DFT results

[r²SCAN on HSE06 geometries] carbon [#227], cobalt at a substitutional site (Co_C), charge -2, spin 3/2, about Td symmetry, nucleus: C with 4 C at 1.54 Å, 3.56 Å from the atom with the most spin, mean of 6 alike: net unpaired spin inside the atomic Voronoi polyhedron = -0.001 electrons
[RPBE//rev-vdW-DF2] adsorbed carbon atoms on the Al/Cu-terminated η2-CuAl(001) surface, indexed with b < c < a, 1.23 nm² cell (remark: not checked against measurements; the surface itself rearranges; lies above a mixture of thinner and denser layers in rev-vdW-DF2): ΔEf per adsorbate at 2.4 nm^-2 vs. CH4(g) and H2(g), mean = 2.70 eV, ΔEf per adsorbate at 4.1 nm^-2 vs. CH4(g) and H2(g), mean = 2.67 eV, ΔEf per adsorbate at 6.5 nm^-2 vs. CH4(g) and H2(g), mean = 2.68 eV, ΔEf per adsorbate at 8.9 nm^-2 vs. CH4(g) and H2(g), mean = 2.80 eV
[rev-vdW-DF2] transfer of one hydrogen atom from CH3CH2OH* to the surface, leaving CH3CHOH*, on Mo(110) initially covered with 2.3 Cp rings/nm², 1.75 nm² cell: d(C–H) at the transition state for the bond being cleaved = 1.54 Å, TS imaginary mode frequency with a frozen slab (absolute value) = 967 cm^-1, transition-state net Bader charge of the adsorbate = -0.43 e, zero-point energy correction to the forward activation energy = -0.15 eV
[r²SCAN] monoclinic HfO2 [P21/c], Sn on Hf's site next to interstitial Cu, charge +3 (remark: such values missed their lab check): initial-state O 1s core-level binding energy shift relative to the pristine crystal for an atom 4.1 Å from the defect center = 0.26 eV
[ωB97M-V/SMD//B3LYP-D4] second transition state of F⁻ attack on the ZrO2 model cluster Zr(OH)3-OZr(OH)3 in aqueous solution (Zr–O cleavage pathway), no further explicit waters, etchant at 1 mol/L, a path on which the metal first binds the new group; at this point: Zr-O breaks: bond order (Wiberg) of the Zr–O linkage to the departing fragment = 0.08, IAO-derived charge of the zirconium center = 1.85 e, IAO charge on the leaving O = -0.92 e
[r²SCAN] amorphous Ga2O3, O atom (bonded to 3 Ga; 3.64 Å from the defect) (the higher in coupling of 2 such) at an O vacancy holding two H (charge +2; as one H on metal and a hydroxyl; the missing O was bonded to 3 Ga; nearest metals Ga at 1.9 Å, Ga at 2.3 Å, Ga at 2.5 Å, Ga at 2.7 Å and Ga at 2.9 Å) (remark: such values missed their lab check; a learned potential made the glass): NQCC C_Q for ¹⁷O = 5.62 MHz, EFG asymmetry parameter η = 0.66
[LDA on PBEsol geometries] a-W48N12O40, melt-quenched (remark: a learned potential made the glass): density of states at the Fermi level = 0.35 states/(eV atom)
[r²SCAN] amorphous phase of In-Ga-Zn-O with 1:1:2 cation stoichiometry, O atom (neighbours Zn at 1.96 Å (which has 5 O), Zn at 1.99 Å (3 O), Zn at 2.00 Å (3 O), Zn at 2.00 Å (4 O); 2.54 Å from the defect) at an O vacancy holding one H (charge -1; as H on metal; the missing O was bonded to 2 Ga and 1 Zn; nearest metals Ga at 1.5 Å, Ga at 1.7 Å, Zn at 2.1 Å, Zn at 3.2 Å and Zn at 3.4 Å) (remark: such values missed their lab check; a learned potential made the glass; metals trap two of the electrons, and in HSE06 such forms are almost never as stable as charge +1): NQCC C_Q for ¹⁷O = -1.13 MHz, EFG asymmetry parameter η = 0.46
[LAK on r²SCAN geometries] Sn-substituted GaSb (F-43m, 1.56% Sn occupancy on the Ga site, 2.7×10²⁰ cm⁻³), periodic array of neutral dopants, at the undoped r2SCAN+rVV10 lattice, no spin-orbit coupling (remark: not checked against measurements): height of the Fermi level above the conduction band bottom for rigid-band doping of the pure crystal to the same free-electron density = 0.349 eV, rigid-band DOS at EF of the host at the same n-type carrier concentration = 2e+21 per eV per cm³
[r²SCAN] molybdenum disilicide [#139], scandium diffusion by exchange with a vacancy, on Mo's site, paired with a vacancy of Mo: Bader charge on Sc at the saddle point = 1.27 e, Sc magnetic moment at the saddle point = 0 μB, relaxation volume ΔV_rel at the transition state = 12.9 Å³, shortest Sc-Si interatomic distance at the saddle point = 2.53 Å, shortest Sc-Mo interatomic distance at the saddle point = 3.22 Å
[LAK on r²SCAN geometries] amorphous phase of In-Ga-Zn-O with 4:1:1 cation stoichiometry, O atom (of a hydroxyl; neighbours In at 2.28 Å (which has 6 O), In at 2.41 Å (6 O), In at 2.48 Å (6 O); H at 0.965 Å; 0.97 Å from the defect) at interstitial H (charge +1; as a hydroxyl; nearest metals In at 2.7 Å, Zn at 2.7 Å, Zn at 2.8 Å, In at 2.8 Å and In at 2.9 Å) (remark: such values missed their lab check; a learned potential made the glass): NQCC C_Q for ¹⁷O = -7.06 MHz, EFG asymmetry parameter η = 0.43
[HSE] ordered Hf0.5Zr0.5O2 [#7], yttrium substituting for hafnium paired with a vacant oxygen site (Y_Hf–Va_O), an ordered alloy, in its lowest form at each charge (remark: not checked against measurements): ΔE^f (q = -1, EF = Ev, hydrostatic, ΔV/V0 = -1.5%) = 101 meV, ΔE^f (q = -1, EF = Ev, hydrostatic, ΔV/V0 = +1.5%) = -101 meV, change in defect formation energy at -2% biaxial strain in the (001) plane for charge state -1, with the Fermi level at the VBM = 165 meV, change in defect formation energy at +2% biaxial strain in the (001) plane for charge state -1, with the Fermi level at the VBM = -197 meV, change in defect formation energy at -1% strain under uniaxial stress along [100], charge state -1, Fermi level at the VBM = -3 meV, change in defect formation energy at +1% strain under uniaxial stress along [100], charge state -1, Fermi level at the VBM = 0 meV
[r²SCAN+rVV10] 2H-MoS2 (P63/mmc) with a substitutional O_S density of 7.7×10²⁰ cm⁻³ (2.08% of the S sublattice), bulk layered crystal, periodic array of neutral dopants, at the undoped r2SCAN+rVV10 lattice (remark: not checked against measurements): average linear lattice expansion if the cell were free to relax = -0.165 %, lattice strain Δc/c₀ at zero stress = 0.075 %, basal-plane strain upon cell relaxation = -0.285 %, lattice strain Δa/a0 normalised by the number of dopant atoms per unit volume = -2.15 Å³, theoretical band gap change due to dopant-induced lattice strain alone = 0.009 eV
[r²SCAN] the Al-terminated θ-CuAl2(110) / 7 atomic planes of Ti-terminated rock-salt TiN(111) / Al-terminated θ-CuAl2(110) junction, listed from the bottom up, matched at 7:19:7 surface cells, strained by up to 1.8%, each crystal's close-packed rows turned from the last one's by 10° then 10° (remark: this method missed its lab check; an idealized interface; a lead's crystal is distorted beside the interface): work of adhesion between the lower CuAl2 and the TiN = 3.12 J/m²
[DD-PBE0 on HSE06 geometries] α-alumina [#167], hafnium substituting for aluminum paired with a vacant aluminum site (Hf_Al–Va_Al), charge -3, spin 1/2, about C1 symmetry, nucleus: O with 3 Al at 1.84 to 1.91 Å and 1 Hf at 2.11 Å, 2.11 Å from the atom with the most spin: ¹⁷O A_iso = 1.92 MHz, ¹⁷O anisotropic hfi parameter (A∥ − a)/2 = -5.70 MHz, oxygen-17 quadrupole coupling constant (QCC) = 2.66 MHz, net unpaired spin inside the atomic Voronoi polyhedron = 0.072 electrons
[GGA-PBEsol] antipolar orthorhombic (Pbca) Hf0.5Zr0.5O2 with La on 12.5% of the cation sites and compensating vacancies on 3.12% of the O sites, clamped to the polar phase's (111) plane at +2% biaxial strain, in its own lowest orientation, one quasi-random Hf14Zr14La4O62 cell (remark: not checked against measurements): shortest cell edge in the pseudocubic setting = 5.124 Å, bpc (apc ≤ bpc ≤ cpc) = 5.188 Å, long-axis lattice parameter of the pseudocubic cell = 5.303 Å